Computed values

Within DFT (r2SCAN), Ga3Al3PAs5 (P3m1) is found to have a Θ_D (elastic) of 388.6 K.
Within DFT (r2SCAN), CdZnSSe (Pmm2) is found to have a Θ_D (elastic) of 245.7 K.
Within DFT (PBEsol), L12 Pd3Fe (Pm-3m) is found to have a Θ_D (elastic) of 368.3 K.
Ga5AlP4As2 (Cm) was studied in GFN1-xTB (tight binding), where its Θ_D (elastic) equals 351.5 K.
HfMoN2 (P-3m1) was studied in DFT (PBE), where its Θ_D (elastic) equals 607.3 K.
BaSnZr2O6 (Pmm2) was studied in DFT (r2SCAN), where its Θ_D (elastic) equals 442.3 K.
Within PET-OMAD-S (machine-learned potential), SiSn (Imm2) is found to have a Θ_D (elastic) of 255.9 K.
CSi5 (P3m1) was studied in DFT (PBEsol), where its Θ_D (elastic) equals 608.0 K.
Hg2Mg2S3Se (P3m1) was studied in DFT (PBE), where its Θ_D (elastic) equals 205.8 K.
GaAlAsBi (I212121) (on the lattice of GaAlAsSb) was studied in DFT (r2SCAN), where its Θ_D (elastic) equals 270.8 K.
Within DFT (PBEsol), Ga2AlSb3 (I-4m2) is found to have a Θ_D (elastic) of 263.2 K.
ZnSiO3 (Pnma) was studied in rigid-ion Morse (force field), where its Θ_D (elastic) equals 750.2 K.